Simulation summary

Ta5Nb2, (101) film, about 10 Å thick ({710} on the underlying cubic axes) by DFT (r2SCAN) => work function φ 3.72 eV